{"formula": "Mg2SiO4", "sg": "P-3m1", "case": "+3% biaxial strain in the (10-10) plane", "xc": "rigid-ion Morse (force field)", "energy relative to the unstrained cell [meV/atom]": 13.37, "mean in-plane stress, positive in tension [GPa]": 6.417}